When an O atom (neighbours In at 2.07 Å (which has 5 O), In at 2.11 Å (5 O), In at 2.15 Å (6 O); 2.51 Å from the defect) at an O vacancy holding one H (charge -1; as H on metal; the missing O was bonded to 1 In, 1 Ga and 2 Zn; nearest metals Ga at 1.7 Å, Zn at 1.9 Å, In at 2.4 Å, Zn at 2.5 Å and Ga at 3.5 Å) in amorphous InGaZnO4 quenched at 3 K/ps is calculated with LAK ΔSCF on r2SCAN geometries (remark: not checked against measurements; a learned potential made the glass; it may ionize in a larger cell; metals trap two of the electrons, and in HSE06 such forms are almost never as stable as charge +1; without the cell's charged background, about 0.2 eV higher per unit of positive charge), the E_B(O 1s) − ⟨E_B(O 1s, defect-free film)⟩ is -0.46 eV.

When Cu migration by the vacancy mechanism in RuTi in Pm-3m (on Ti's site, paired with a vacancy of Ti) is calculated with optB86b-vdW on r2SCAN geometries (remark: not checked against measurements; an upper bound; activation energies built on it missed their lab check), the E_m (3D) is 2.62 eV and the energy of the highest solute–vacancy exchange transition state above the lowest-energy solute–vacancy pair is 2.03 eV.